Calculated properties

Within binary-encounter-Bethe (BEB) theory on Hartree-Fock orbitals with an ωB97M-V threshold, gaseous Mo(C6H6)(CO) (name: (benzene)(carbonyl)molybdenum) (remark: not checked against measurements) is found to have a total electron-impact ionization cross section at 8 eV of 0.880 Å² and a total electron-impact ionization cross section at 10 eV of 2.44 Å².